DFT results

Crystal; System; Method; Remark; Result
amorphous HfO₂ with 6.7×10¹⁴ OH/cm²; "reaction O-H* + HfCp(NMe2)3 → O-Hf(C5H5)(NMe2)2* + HNMe2 (HfCp(NMe2)3 = (cyclopentadienyl)tris(dimethylamido)hafnium) at a full inhibitor layer of pyrrole (bound by pyrrole + OH* → C4H4N* + H2O; 3.3 per nm²), less one molecule per cell,, supercell area of 1.19 nm²"; optB88-vdW//r²SCAN+rVV10; "not checked against measurements; a spectator ligand has slipped on or left its metal; one patch of a glass that a learned potential made"; reaction energy from the separated reactants to the adsorbed products -0.59 eV
amorphous phase of Hf₂Si₂O₅N₂; reaction Hf-N + NH3 → Hf-NH2 + H-N of one molecule with one Hf-N bond, at a typical Hf–N linkage of 2.33 Å, target Hf bonded to 6 O and 1 N, leaving N to 1 Si and 3 Hf, with Hf–N–X angles of 90°, 101° and 114°; PBE0-D3(BJ) on r²SCAN+rVV10 geometries; "the same calculation in r2SCAN+rVV10 missed its lab check on reaction energies; a learned potential made the glass; other bonds change too; the search is unsure in glasses with a metal; includes a lasting rearrangement of the glass"; energy of the product minus that of the free molecule plus the empty glass 0.08 eV
amorphous Si3N4 with 4.3 NH2 and 4.3 NH per nm²; "reaction [C4H8O]* + Ru(PhEt)(Et-chd) → [C4H8O]Ru(PhEt)* + Et-chd (Ru(PhEt)(Et-chd) = (1-ethyl-1,4-cyclohexadiene)(ethylbenzene)ruthenium) at a full inhibitor layer of butanal (bound by butanal → C4H8O*; 0.9 per nm²), 1.16 nm² cell"; optB88-vdW//r²SCAN+rVV10; "not checked against measurements; a spectator ligand has slipped on or left its metal; its edge-sharing tetrahedra may be unusually reactive; one patch of a glass that a learned potential made; the slab has a lower form"; "reaction energy from the separated reactants to the adsorbed products 0.92 eV; ΔE, separated reactants → separated products 2.04 eV"
AlH(CH₃)₂Cl* + RuCl(CO)₃* -> Al(CH₃)₂Cl* + RuHCl(CO)₃* on Al-terminated RuAl (100); -; rev-vdW-DF2; this method puts whole depositions too far uphill; surface reaction energy ΔE, each adsorbate in its own cell 0.41 eV
reaction MoCl* + H* → Mo* + HCl* on Si-terminated hexagonal MoSi2(10-11); -; rev-vdW-DF2; this method puts whole depositions too far uphill; surface reaction energy ΔE, each adsorbate in its own cell 2.26 eV
MoOCl₂* → MoCl₂* + O* on the Si-terminated Mo₅Si₃(110) surface; -; r²SCAN+rVV10//rev-vdW-DF2; this method puts whole depositions too far uphill; surface reaction energy ΔE, each adsorbate in its own cell -0.74 eV
decomposition of surface-bound CH₃CH(CH₃)OH to surface-bound CH₃CH(CH₂)OH and hydrogen adatom on Rh(111); -; rev-vdW-DF2; not checked against measurements; surface reaction energy ΔE, each adsorbate in its own cell 0.00 eV
a-SiO₂ surface at a coverage of 4.1 Si-CH₃ nm⁻²; etch step (*O)3Si(CH3) + HCl(g) → (*O)3SiCl + CH4(g) (HCl replacing CH3), Si site with initial Si-O bond lengths of 1.62, 1.64 and 1.67 Å and Si-C of 1.85 Å, cleavage of the 1.85 Å bond, 1.45 nm² surface cell; HSE06-D3(BJ)//r²SCAN+rVV10 with a ωB97M-V cluster correction; "not checked against measurements; may include the release of crowding strain; one patch of a glass that a learned potential made; one site of one small amorphous model"; "E(separated products) − E(separated reactants) -1.02 eV; ΔE (separated reactants → adsorbed products) -1.26 eV; energy required to desorb the volatile reaction product 0.24 eV"